Calculated properties

| crystal | symmetry | case | functional | remark | substitution energy [eV] |
|---|---|---|---|---|---|
| MgC₂ | P4₂/mnm | Te(Mg) defect, site fraction 1/8 | WC | doubtful: it includes the strain energy of another functional's geometry | 4.83 |
| D022 HfGa3 | I4/mmm | In substituting for Ga (site 2 of 2), 1 in 27 | HSE | - | 0.48 |